Simulation summary

Calculations on GeMoSi₃W (space group No. 38) with DFT-PBEsol (remark: doubtful) yield a density of states within about 0.2 eV of the Fermi level of 0.115 states/eV per atom. Calculations on gamma′-CFe₄ (+3% uniaxial deformation along [111], cell otherwise fixed) with DFT-PBE yield a density of states within about 0.2 eV of the Fermi level of 1.130 states/eV per atom, a spin polarisation near the Fermi level of -57.26 %, a largest spin moment on one atom of 3.033 μB and a uniaxial stress, positive in tension of 6.948 GPa. Calculations on NbSi₆Ta₂ (space group No. 21) ((001)-plane biaxial strain: +2%) with rSCAN yield a density of states within about 0.2 eV of the Fermi level of 0.305 states/eV per atom. With DFT-PBEsol, we obtain for GaH₂Se₂Y (space group No. 25) a density of states within about 0.2 eV of the Fermi level of 0.449 states/eV per atom. Calculations on V2CSi (space group R-3m) (on the lattice of Ta2CSi) with revTPSS yield a density of states within about 0.2 eV of the Fermi level of 1.098 states/eV per atom and a mean Fermi velocity of 2.765 10⁵ m/s. With AM05, we obtain for CoGe₂Mn₂Ru (space group No. 187) a density of states within about 0.2 eV of the Fermi level of 0.719 states/eV per atom, a spin polarisation near the Fermi level of 1.79 % and a largest spin moment on one atom of 2.544 μB. With DFT-PBEsol, we obtain for CNbSiTa (space group No. 123) a density of states within about 0.2 eV of the Fermi level of 0.515 states/eV per atom and a mean Fermi velocity of 5.967 10⁵ m/s. With DFT-PBEsol, we obtain for N₂TiZr (space group No. 123) (2 GPa) a density of states within about 0.2 eV of the Fermi level of 0.397 states/eV per atom and a mean Fermi velocity of 7.619 10⁵ m/s. Calculations on Mg2PtHg (space group P63/mmc) with DFT (LDA) yield a density of states within about 0.2 eV of the Fermi level of 0.435 states/eV per atom. With DFT-PBE, we obtain for AuPt (space group No. 187) (remark: doubtful) a density of states within about 0.2 eV of the Fermi level of 0.525 states/eV per atom. Calculations on CdMg (space group No. 227) with DFT-PBEsol yield a density of states within about 0.2 eV of the Fermi level of 0.371 states/eV per atom and a mean Fermi velocity of 12.26 10⁵ m/s. With LAK, we obtain for AgCuPdSn (space group No. 6) ((100)-plane biaxial strain: +2.4%) a density of states within about 0.2 eV of the Fermi level of 0.335 states/eV per atom. With DFT (LDA), we obtain for a sheet of PdS₆Ta₂ a density of states within about 0.2 eV of the Fermi level of 0.146 states/eV per atom. With DFT-PBE, we obtain for Ga₂InScSe₆ (space group No. 164) (remark: doubtful) a density of states within about 0.2 eV of the Fermi level of 0.354 states/eV per atom. Calculations on a sheet of MoSe₃TaTe (isotropic in-plane strain of +1%) with DFT-PBEsol yield a density of states within about 0.2 eV of the Fermi level of 0.609 states/eV per atom, an energy relative to the unstrained cell of 1.994 meV/atom and a mean in-plane stress, positive in tension of 1.106 N/m. With DFT-r2SCAN, we obtain for Hf₃N₅Nb₂ (space group No. 166) (12 GPa) a density of states within about 0.2 eV of the Fermi level of 0.320 states/eV per atom. Calculations on SrAg2ZrSn2 (space group R3m) with WC yield a density of states within about 0.2 eV of the Fermi level of 0.197 states/eV per atom. Calculations on AuInPd₂ (space group No. 225) (5 GPa) with DFT-PBE yield a density of states within about 0.2 eV of the Fermi level of 0.358 states/eV per atom and a mean Fermi velocity of 9.452 10⁵ m/s. With LAK, we obtain for CoGeNiSi (space group No. 99) (remark: doubtful) a density of states within about 0.2 eV of the Fermi level of 0.449 states/eV per atom. With revTPSS, we obtain for IrRu₃ (space group No. 25) ((001)-plane biaxial strain: +3%) a density of states within about 0.2 eV of the Fermi level of 0.926 states/eV per atom. Calculations on InLa₂Ni₂ (space group No. 127) (+3.38% shear deformation between [100] and [001]) with DFT-PBE yield a density of states within about 0.2 eV of the Fermi level of 0.747 states/eV per atom, an energy relative to the unstrained cell of 2.832 meV/atom and a shear stress of 1.226 GPa. With DFT (LDA), we obtain for CaPPb₂Sb (space group No. 156) (at the lattice parameters of CaCd₂PSb) a density of states within about 0.2 eV of the Fermi level of 0.339 states/eV per atom. With DFT-PBEsol, we obtain for Pt4TiSi3 (space group Pm) (-2.4% biaxial strain in the (010) plane) a density of states within about 0.2 eV of the Fermi level of 0.392 states/eV per atom, an energy relative to the unstrained cell of 3.720 meV/atom and a mean in-plane stress, positive in tension of -1.552 GPa. Calculations on GeSe₄Sn (space group No. 10) (uniaxially strained by -1% along [001]) with DFT (LDA) (remark: doubtful) yield a density of states within about 0.2 eV of the Fermi level of 0.154 states/eV per atom. With DFT-r2SCAN, we obtain for Li2FeTe2 (space group P-4m2) (remark: not the ground state) a density of states within about 0.2 eV of the Fermi level of 0.180 states/eV per atom, a spin polarisation near the Fermi level of -99.46 % and a largest spin moment on one atom of 3.479 μB. Calculations on CoCuTi₂ (space group No. 123) with WC yield a density of states within about 0.2 eV of the Fermi level of 1.236 states/eV per atom, a mean Fermi velocity of 2.378 10⁵ m/s and a spin polarisation near the Fermi level of 0.50 %. Calculations on HfSi₄Ti (space group No. 38) (+2% uniaxial deformation along [001], cell otherwise fixed) with DFT-PBEsol yield a density of states within about 0.2 eV of the Fermi level of 0.229 states/eV per atom, an energy relative to the unstrained cell of 3.519 meV/atom and a uniaxial stress, positive in tension of 3.691 GPa. With DFT-PBEsol, we obtain for perovskite-type BGdRh₃ (uniaxially strained by -3.6% along [001]) a density of states within about 0.2 eV of the Fermi level of 0.678 states/eV per atom, a spin polarisation near the Fermi level of 0.28 %, a largest spin moment on one atom of 6.804 μB, an energy relative to the unstrained cell of 19.99 meV/atom and a uniaxial stress, positive in tension of -12.56 GPa. With DFT-PBE, we obtain for Ir₂NiPtSi₄ (space group No. 6) a density of states within about 0.2 eV of the Fermi level of 0.193 states/eV per atom. Calculations on Pd with SCAN yield a density of states within about 0.2 eV of the Fermi level of 2.034 states/eV per atom and a mean Fermi velocity of 2.947 10⁵ m/s. With DFT-r2SCAN, we obtain for HfNb₅ (space group No. 10) a density of states within about 0.2 eV of the Fermi level of 1.386 states/eV per atom. Calculations on BaGdSi₄ (space group No. 71) ((010)-plane biaxial strain: +2%) with DFT-PBEsol yield a density of states within about 0.2 eV of the Fermi level of 0.539 states/eV per atom, a spin polarisation near the Fermi level of -21.04 %, a largest spin moment on one atom of 6.736 μB, an energy relative to the unstrained cell of 7.012 meV/atom and a mean in-plane stress, positive in tension of 2.445 GPa.